Computed values

Calculations on Ca$_2$WO$_4$ (I4/mmm, No. 139) with r²SCAN yield a mass density of 5.928 g cm⁻³, a ⟨d$_{NN}$⟩ of 2.055 Å, a unit-cell edge length a of 3.871 Å, a length of lattice vector c of 12.27 Å and an avg. NN distance at the W site (6 neighbors) of 1.985 Å.

With GGA-PBEsol, we obtain for NaTlIn2ICl3 (Pm) a mass density of 4.856 g cm⁻³, a ⟨d$_{NN}$⟩ of 2.882 Å, a unit-cell edge length a of 6.567 Å, a b-axis length of 4.380 Å, a length of lattice vector c of 8.620 Å and a β (conventional cell) of 107.8 deg.

Measurements on Al (phase not stated) find a density of 2.7 g/cm³ (4.2 K, 99.7% purity). With GGA-PBEsol, we obtain for Al (Ia-3) a mass density of 1.938 g cm⁻³, a ⟨d$_{NN}$⟩ of 2.538 Å, a unit-cell edge length a of 7.179 Å and an avg. NN distance at the Al site (4 neighbors) of 2.676 Å.

Calculations on CoFePdNi (P2/m) with GGA-PBEsol yield a mass density of 9.792 g cm⁻³, a ⟨d$_{NN}$⟩ of 2.527 Å, a unit-cell edge length a of 4.448 Å, a b-axis length of 2.558 Å, a length of lattice vector c of 4.465 Å and a β (conventional cell) of 110.9 deg.

When PuCo2 (Fd-3m) is measured, the density is 13.35 g/cm³ (Cu2Mg type, X-ray) and a = 7.075 Å (Cu2Mg type, X-ray diffraction). Calculations on PuCo$_2$ (Fd$\bar{3}$m, No. 227) with GGA-PBEsol (remark: doubtful) yield a mass density of 14.65 g cm⁻³, a ⟨d$_{NN}$⟩ of 2.579 Å, a unit-cell edge length a of 6.897 Å and an avg. NN distance at the Co site (6 neighbors) of 2.438 Å.

In the lab, Cu2HgGeS4 (stannite, I-42m) shows a density of 5.53 g/cm³ (300 K, X-ray). With r²SCAN, we obtain for Cu$_2$HgGeS$_4$ (Ama2, No. 40) a mass density of 5.405 g cm⁻³, a ⟨d$_{NN}$⟩ of 2.300 Å, a unit-cell edge length a of 7.909 Å, a b-axis length of 7.613 Å and a length of lattice vector c of 10.79 Å.

Calculations on Sc2Ni6B (Fm-3m) (+0.8% uniaxial strain along [110]) with r²SCAN yield a mass density of 7.106 g cm⁻³, a ⟨d$_{NN}$⟩ of 2.112 Å, a shortest bond length from Sc to its first coordination sphere of 2.633 Å, a distance from Sc to its farthest first-shell neighbor of 2.677 Å and an average lateral strain of -0.432 %.

Experimentally, CS2 (Cmce) has a density of 1.554 g/cm³. Calculations on CS$_2$ (Pnma, No. 62) with HSE06+D3 yield a mass density of 1.415 g cm⁻³, a ⟨d$_{NN}$⟩ of 1.542 Å, a unit-cell edge length a of 8.964 Å, a b-axis length of 6.862 Å, a length of lattice vector c of 5.808 Å and an average first-shell bond length around the S site of 1.542 Å.

Calculations on Ni$_2$SSe$_2$ (R$\bar{3}$m, No. 166) with rev-vdW-DF2 yield a mass density of 6.359 g cm⁻³, a ⟨d$_{NN}$⟩ of 2.369 Å, a unit-cell edge length a of 3.464 Å, a length of lattice vector c of 23.18 Å and an avg. NN distance at the Ni site (6 neighbors) of 2.401 Å.

With GGA-PBEsol, we obtain for KRuF$_6$ (R$\bar{3}$, No. 148) a mass density of 3.567 g cm⁻³, a ⟨d$_{NN}$⟩ of 1.989 Å, a unit-cell edge length a of 7.478 Å, a length of lattice vector c of 7.330 Å and an avg. NN distance at the Ru site (6 neighbors) of 1.864 Å.

With r²SCAN, we obtain for TiW$_4$ (I4/m, No. 87) a mass density of 16.43 g cm⁻³, a ⟨d$_{NN}$⟩ of 2.727 Å, a unit-cell edge length a of 7.084 Å, a length of lattice vector c of 3.155 Å and an avg. NN distance at the Ti site (8 neighbors) of 2.762 Å.

Calculations on Ta5Se4 (I4/m) with r²SCAN yield a mass density of 12.15 g cm⁻³, a ⟨d$_{NN}$⟩ of 2.633 Å, a unit-cell edge length a of 9.926 Å, a length of lattice vector c of 3.385 Å and an average first-shell bond length around the Ta site of 2.765 Å.

As measured, unstrained Ag3PO4 (P-43n) has a density of 6.37 g/cm³. With HSE, we obtain for body-centered cubic Ag$_3$PO$_4$ (-1.6% uniaxial strain along [001]) a mass density of 6.272 g cm⁻³, a ⟨d$_{NN}$⟩ of 1.857 Å, a shortest bond length from O to its first coordination sphere of 1.545 Å, a distance from O to its farthest first-shell neighbor of 1.545 Å and an average lateral strain of 0.635 %.

Calculations on Hf$_2$OsSi$_2$ (C2/m, No. 12) with GGA-PBEsol yield a mass density of 12.27 g cm⁻³, a ⟨d$_{NN}$⟩ of 2.505 Å, a unit-cell edge length a of 9.866 Å, a b-axis length of 4.014 Å, a length of lattice vector c of 9.361 Å and a β (conventional cell) of 118.2 deg.

As measured, Ni2B (I4/mcm) has a density of 7.9 g/cm³ (298 K). Calculations on Ni$_2$B (P6$_3$/mmc, No. 194) with r²SCAN yield a mass density of 7.813 g cm⁻³, a ⟨d$_{NN}$⟩ of 1.999 Å, a unit-cell edge length a of 2.574 Å, a length of lattice vector c of 9.496 Å and an avg. NN distance at the Ni site (3 neighbors) of 1.999 Å.

Calculations on AuHg$_4$ (I4/m, No. 87) with r²SCAN yield a mass density of 13.66 g cm⁻³, a ⟨d$_{NN}$⟩ of 2.804 Å, a length of lattice vector c of 5.664 Å and an avg. NN distance at the Hg site (12 neighbors) of 3.329 Å.